Sc₂O₃ [R3̄c] | HSE06 | static dielectric constant κ 18; vs experiment: Sc2O3 (bixbyite, Ia-3): static permittivity 14
Ba₂HfO₄ [I4/mmm] | r2SCAN | static dielectric constant κ 29
alpha-SrTa₂O₆ | HSE06 | static dielectric constant κ 49; vs experiment: SrTa2O6 (phase not stated): static permittivity 110
Sr₂La₂O₅ [R3̄m] | r2SCAN | static dielectric constant κ 23
YAlO₃ [R3̄c] | r2SCAN | static dielectric constant κ 44; vs experiment: YAlO3 (Pnma): static permittivity 16 (300 K, at 10 GHz)
Ba₃Sc₂O₅F₂ [I4/mmm] | HSE06 | static dielectric constant κ 20
LaSc(BO₃)₂ [P1̄] | r2SCAN | static dielectric constant κ 14
Nd₂Si₂O₇ [P1̄] | HSE06 | static dielectric constant κ 13
ThHf₂O₆ [C2/c] | HSE06 | static dielectric constant κ 17
CaTi2O4-type MgAl₂O₄ | HSE06 | static dielectric constant κ 14; vs experiment: MgAl2O4 (spinel, Fd-3m): static permittivity 8 (298 K, at 1 MHz)
NiHf(BO₃)₂ [R3̄] | r2SCAN+U, with HSE06's ε∞ | static dielectric constant κ 11
ZnSc₃InGa₄TiO₁₅ [C2/m] | r2SCAN | static dielectric constant κ 38